When a phosphorus-for-selenium substitution (P_Se) (4-fold site) in cubic Bi5Se8 (F-43m) (with 12.5% phosphorus) is calculated with WC, the density of states N(E) averaged over approximately EF ± 0.4 eV is 0.500 states/eV per atom.
We ran r2SCAN+D3(BJ)-ATM on Zr6In2N (Fm-3m) and found that its density of states N(E) averaged over approximately EF ± 0.4 eV is 0.941 states/eV per atom.
We ran DFT-r2SCAN on N substituting for B in Co20Al3B6 (Fm-3m) (1 in 6) and found that its density of states N(E) averaged over approximately EF ± 0.4 eV is 0.833 states/eV per atom, its spin polarization P close to the Fermi level is -50.29 %, its total spin moment per cell is 22.62 μB and its maximum spin magnetic moment on a single atom is 1.547 μB.
We ran BEEF-vdW on a hafnium-for-vanadium substitution (Hf_V) (next to 4 Ti and 4 V) in cubic TiV2Ir (F-43m) (sublattice concentration 1/16) and found that its density of states N(E) averaged over approximately EF ± 0.4 eV is 0.893 states/eV per atom.